Computed values

Within revPBE, In2SSe2 [P-6m2] (remark: doubtful) is found to have a near-Fermi-level density of states (DOS, window half-width ≈ 0.2 eV) of 0.082 states/eV per atom. Within LAK, CoMo2 [Fm-3m] is found to have a near-Fermi-level density of states (DOS, window half-width ≈ 0.2 eV) of 1.292 states/eV per atom and an average Fermi velocity of 3.164 10⁵ m/s. SnCdPCl [P3m1] was studied in LDA, where its near-Fermi-level density of states (DOS, window half-width ≈ 0.2 eV) equals 0.193 states/eV per atom. Li2CrSe2 [P-4m2] was studied in LDA, where its near-Fermi-level density of states (DOS, window half-width ≈ 0.2 eV) equals 0.423 states/eV per atom, its spin polarization near the Fermi level equals 99.60 % and its largest local magnetic moment (spin contribution) equals 3.393 μ_B. Within PBE, Ni2BaP2 [I4/mmm] (biaxially strained by +2% in the (001) plane, cell otherwise fixed) is found to have a near-Fermi-level density of states (DOS, window half-width ≈ 0.2 eV) of 0.733 states/eV per atom, an E_strain of 7.443 meV per atom and an average in-plane stress (tensile positive) of 3.151 GPa. Sb2TiAlO6 [Pmm2] was studied in revTPSS, where its near-Fermi-level density of states (DOS, window half-width ≈ 0.2 eV) equals 0.166 states/eV per atom, its spin polarization near the Fermi level equals 63.03 % and its largest local magnetic moment (spin contribution) equals 0.568 μ_B. Within r²SCAN, CuInO2 [P3m1] (at 4 GPa) is found to have a near-Fermi-level density of states (DOS, window half-width ≈ 0.2 eV) of 0.412 states/eV per atom and an average Fermi velocity of 1.936 10⁵ m/s. MoHfS4 [P-6m2] was studied in PBE+D3(BJ) (remark: doubtful), where its near-Fermi-level density of states (DOS, window half-width ≈ 0.2 eV) equals 0.144 states/eV per atom. Within rev-vdW-DF2, MoW2Si6 [C2/m] ((010) in-plane biaxial strain of +1%) is found to have a near-Fermi-level density of states (DOS, window half-width ≈ 0.2 eV) of 0.096 states/eV per atom. Within PBEsol, WRuO5 [I4mm] is found to have a near-Fermi-level density of states (DOS, window half-width ≈ 0.2 eV) of 0.586 states/eV per atom, a spin polarization near the Fermi level of -9.71 % and a largest local magnetic moment (spin contribution) of 0.383 μ_B. Within PBE, GaIn2BaNaP4 [P-42m] (remark: doubtful) is found to have a near-Fermi-level density of states (DOS, window half-width ≈ 0.2 eV) of 0.050 states/eV per atom. Within TPSS, ZrTiCN [R3m] is found to have a near-Fermi-level density of states (DOS, window half-width ≈ 0.2 eV) of 0.306 states/eV per atom and an average Fermi velocity of 6.597 10⁵ m/s. Ti2NbRu3 [P4/mmm] was studied in RPBE, where its near-Fermi-level density of states (DOS, window half-width ≈ 0.2 eV) equals 0.542 states/eV per atom. Ir2Sr [Fd-3m] was studied in PBE, where its near-Fermi-level density of states (DOS, window half-width ≈ 0.2 eV) equals 1.053 states/eV per atom. In2AuCu2 [P3m1] ((10-10) in-plane biaxial strain of -2%) was studied in LDA, where its near-Fermi-level density of states (DOS, window half-width ≈ 0.2 eV) equals 0.253 states/eV per atom. Within LAK, AlFeSc2O6 [C2/m] is found to have a near-Fermi-level density of states (DOS, window half-width ≈ 0.2 eV) of 0.103 states/eV per atom and a spin polarization near the Fermi level of -9.69 %. Sr2PdHgO4 [P4/mmm] was studied in PBEsol (remark: doubtful), where its near-Fermi-level density of states (DOS, window half-width ≈ 0.2 eV) equals 0.225 states/eV per atom. Within LDA, InB2Sb3 [P3m1] (under 1.5 GPa) (remark: doubtful) is found to have a near-Fermi-level density of states (DOS, window half-width ≈ 0.2 eV) of 0.355 states/eV per atom. beta-tin-type InSb ((001) in-plane biaxial strain of +0.8%) was studied in PBE+D3(BJ), where its near-Fermi-level density of states (DOS, window half-width ≈ 0.2 eV) equals 0.417 states/eV per atom, its average Fermi velocity equals 11.85 10⁵ m/s and its average in-plane stress (tensile positive) equals 1.086 GPa. InAlAs2 [P-3m1] was studied in LDA, where its near-Fermi-level density of states (DOS, window half-width ≈ 0.2 eV) equals 0.454 states/eV per atom. Within r2SCAN+rVV10, hcp Ir [P63/mmc] is found to have a near-Fermi-level density of states (DOS, window half-width ≈ 0.2 eV) of 1.153 states/eV per atom and a ΔE vs. FCC of 94.04 meV per atom. Within PBE, VCoS4 [Cmmm] is found to have a near-Fermi-level density of states (DOS, window half-width ≈ 0.2 eV) of 0.626 states/eV per atom. Within revPBE, HgAg2Ge [F-43m] is found to have a near-Fermi-level density of states (DOS, window half-width ≈ 0.2 eV) of 0.438 states/eV per atom and an average Fermi velocity of 8.516 10⁵ m/s. NbVBa2O6 [P4/mmm] was studied in PBEsol, where its near-Fermi-level density of states (DOS, window half-width ≈ 0.2 eV) equals 0.289 states/eV per atom, its spin polarization near the Fermi level equals 38.93 %, its Voigt–Reuss–Hill shear modulus equals 107.8 GPa, its VRH-averaged elastic modulus E equals 264.3 GPa, its single-crystal elastic constant C11 equals 308.1 GPa and its single-crystal elastic constant C12 equals 94.08 GPa.